Task: estimate the r2SCAN+rVV10 result for the polar Pca2₁ phase of HfO2 with 9.38 cat.% Ti (stress-free, Hf29Ti3O64 SQS supercell, one configuration).
Answer: effective coordination number of Ti 5.8, average bond length of Ti 2.006 Å, effective coordination number of Hf 6.7, average bond length of Hf 2.127 Å, effective coordination number of O 3.4 and average bond length of O 2.113 Å

Task: estimate the r2SCAN+rVV10 result for Ti-doped antipolar orthorhombic Pbca Hf0.5Zr0.5O2 with 6.25% of the cation sites occupied by Ti (epitaxially strained to the (001) plane of the polar phase at 0% biaxial strain, in its own lowest-energy orientation, single Hf15Zr15Ti2O64 SQS).
Answer: effective coordination number of Ti 6.4, average bond length of Ti 2.044 Å, effective coordination number of Hf 6.9, average bond length of Hf 2.133 Å, effective coordination number of Zr 6.8 and average bond length of Zr 2.144 Å

Task: estimate the r2SCAN+rVV10 result for RP-phase Sr5Ti4O13 ((001) film at +3% biaxial strain, space group Cmc21) (remark: not checked against measurements).
Answer: effective coordination number of Ti 5.4, maximum Ti displacement from the ideal position 0.19 Å and maximum O displacement from the ideal position 0.15 Å

Q: What does r2SCAN+rVV10 give for the P21/c monoclinic phase of HfO2 with Ti dopants occupying 12.5% of cation sites (epitaxially strained to the (001) plane of the polar phase at -2% biaxial strain, in its own lowest-energy orientation, single Hf28Ti4O64 SQS)?
A: The effective coordination number of Ti is 6.0, the average bond length of Ti is 2.003 Å, the effective coordination number of Hf is 6.7, the average bond length of Hf is 2.104 Å, the effective coordination number of O is 3.4 and the average bond length of O is 2.090 Å.